crystal & space group & functional & result \\
\hline
Cs3KAg2As2 & Pm & r²SCAN+rVV10 & electron effective mass 0.45 m_e \\
La3Co3Cu & Cmcm & r²SCAN & magnetic moment 0.0 μB/atom \\
LiPbYCl6 & P-31c & r²SCAN shifted to the HSE06 gap+SOC & refractive index at long wavelengths 1.89; electronic permittivity 3.56; refractive index at 589 nm 1.94; birefringence at long wavelengths 0.006; birefringence at 589 nm 0.004; Abbe number 23 \\
TlTbTe2 & R-3m & r²SCAN+rVV10 & electron density of states mass 2.8 m_e; effective density of conduction states at 300 K 1.2e+20 per cm³; distance to the next conduction band 0.59 eV; hole mass 0.22 m_e; hole density of states mass 0.21 m_e; effective density of valence states at 300 K 2.5e+18 per cm³ \\
Y4Mg3 & P6/mmm, #191 & r²SCAN & field gradient Vzz (Mg) 0.91 ×10²¹ V/m²; field gradient's asymmetry (Mg) 0.51; quadrupole coupling size (Mg) 4.38 MHz; highest NQR line (Mg) 1.26 MHz \\
Cs2SrYbAs2 & P-4m2 & r²SCAN+rVV10 & mean Bader charge (Cs) 0.67 e; mean Bader charge (Sr) 1.33 e; mean Bader charge (Yb) 1.29 e; mean Bader charge (As) -1.98 e \\
TiTa3In2C2 & P3m1, #156 & r²SCAN & resistivity times mean free path along worst axis 44.5 ×10⁻¹⁶ Ω m² \\
FeW(PO4)2 & P21/m & r²SCAN+U & mean Bader charge (Fe) 1.55 e; mean Bader charge (W) 2.60 e; mean Bader charge (P) 3.87 e; mean Bader charge (O) -1.49 e \\
YbNbF7 & P21/m, #11 & r²SCAN & formation energy -3.7 eV/atom \\
FrGeH3 & Pmn21, #31 & r²SCAN+rVV10 & electron effective mass 0.65 m_e \\
TiTaAlC & P-6m2 & r²SCAN & resistivity times mean free path along worst axis 23.9 ×10⁻¹⁶ Ω m² \\
BaSrCl4 & R-3m, #166 & r²SCAN+rVV10 & hole mass (in the ab plane) 1.4 m_e; hole mass (along c) 1.5 m_e \\
ScCoGe & P-62m & r²SCAN & absorption of a small sphere in water (400 to 700 nm) 12 μm²/μm³; absorption of a small sphere in water (700 to 1350 nm) 4.5 μm²/μm³ \\
Ba3P2Se8 & P-3m1 & r²SCAN+rVV10 & field gradient Vzz (P) -0.012 ×10²¹ V/m²; field gradient's asymmetry (P) 0.00 \\
LaY6In & P4/mmm & r²SCAN & magnetic moment 0.1 μB/atom \\
Sr2AuIn7 & P4mm, #99 & r²SCAN & elastic constant (C11) 64.8 GPa; elastic constant (C12) 38.9 GPa; elastic constant (C13) 34.6 GPa; elastic constant (C33) 90.8 GPa; elastic constant (C44) 16.3 GPa; elastic constant (C66) 21.3 GPa \\
C18H12F4 & P-1, #2 & r²SCAN+rVV10 & bulk over shear modulus 2.96; longitudinal sound speed 3.56 km/s; transverse sound speed 1.72 km/s; mean sound speed 1.93 km/s; Debye temperature 270 K; minimum lattice thermal conductivity 0.86 W/(m K) \\
Y2MgAl3 & P63/mmc, #194 & r²SCAN & resistivity times mean free path along worst axis 18.2 ×10⁻¹⁶ Ω m² \\
C12H20N2O2 & P-1 & r²SCAN+rVV10 & mean Bader basin volume (C) 8.3 Å³; mean Bader basin volume (H) 6.6 Å³; mean Bader basin volume (O) 17.4 Å³; mean Bader basin volume (N) 12.0 Å³ \\
RhAsO4 & Cmmm & r²SCAN & field gradient Vzz (Rh) 2.42 ×10²¹ V/m²; field gradient's asymmetry (Rh) 0.09; field gradient Vzz (As) -9.04 ×10²¹ V/m²; field gradient's asymmetry (As) 0.32; quadrupole coupling size (As) 68.0 MHz; highest NQR line (As) 34.6 MHz \\
Li2YPuTe4 & P2/m & HSE06 & calculated least direct gap 1.52 eV \\
ZrBe13 & Fm-3c, #226 & r²SCAN & reflectance (450 nm) 48 %; reflectance (550 nm) 48 %; reflectance (633 nm) 45 %; reflectance (650 nm) 44 % \\
Au4In3Ga4 & Immm & r²SCAN & width of hyperbolic range 0.00 eV; mean interband ε2 from 800 to 2500 nm 74 \\
wolframite-type GaNbO4 & - & GW (G0W0 from r²SCAN) & calculated least direct gap 4.95 eV; quasiparticle weight at valence top 0.75; quasiparticle weight at conduction bottom 0.80; calculated band gap with spin-orbit coupling 4.92 eV; calculated least direct gap with spin-orbit coupling 4.95 eV \\